With r2SCAN, we obtain for Ba3RhO5 (barium rhodium oxide) in Immm, No. 71 a centroid of the occupied O p-projected density of states of -2.59 eV.

With r2SCAN, we obtain for Ba3Ta3O6(BO3)2 in P-62m, No. 189 a centroid of the occupied O p-projected density of states of -7.15 eV.